First-principles data

| crystal | space group | system | functional | remark | full width at half maximum of the emission band at 300 K for electron capture at charge +3 [eV] |
|---|---|---|---|---|---|
| In2Si2O7 | C2/m | interstitial Si | r2SCAN with HSE06 band edges | further charges may be stable | 0.68 |